Simulation summary

Al2SiO5 on (0001)-oriented GaN, N dangling bond (backed by three Ga) with S in place of the N (charge +1; spin moment 1 μB; 0.6 Å into the GaN from the interface at the N face (000-1) of GaN; nearest its centre are S at 0.0 Å, Ga at 2.2 Å and Ga at 2.3 Å) in a stack by PBEsol on HSE06 geometries (remark: atoms' shifts narrowly missed their lab check; one small model of the interface; its carriers may lie in a trap of the stack's own) => defect-induced Al 2p core-level binding energy shift (initial-state approximation, single atom at 3.4 Å from the defect centre, higher-valued of 2 groups there) 0.43 eV, N 1s ΔBE due to the defect (initial state, single atom, r = 3.5 Å from the defect centre) 0.36 eV
a-Al2O3 on a-InGaZnO4, O vacancy with added Cl (charge +1; 2.1 Å into the amorphous Al2O3 from the interface; nearest its centre are Cl at 0.0 Å, Al at 2.2 Å and In at 2.6 Å) in a stack by PBEsol on HSE06 geometries (remark: atoms' shifts narrowly missed their lab check; one small model of the interface; includes a wider rearrangement of the stack) => Al 2p ΔBE due to the defect (initial state, single atom, r = 2.2 Å from the defect centre) 0.79 eV, In 3d ΔBE due to the defect (initial state, single atom, r = 2.6 Å from the defect centre) 0.78 eV, O 1s ΔBE due to the defect (initial state, single atom, r = 2.7 Å from the defect centre) 0.45 eV, Al 2p ΔBE due to the defect (initial state, single atom, r = 2.7 Å from the defect centre) 0.57 eV, O 1s ΔBE due to the defect (initial state, single atom, r = 2.8 Å from the defect centre) 0.38 eV, defect-induced ΔE_B(O 1s) (initial state, one atom 2.9 Å from the defect center, lower of 2 distinct values there) 0.21 eV